Calculations on a neutral Nb-on-Ca antisite (site 1 of 2) in Ca4HfN8Nb3 (No. 166) (32-atom cell, chemical potentials of the pure elements) with SevenNet-0 (machine-learned potential) yield a formation enthalpy of 0.60 eV.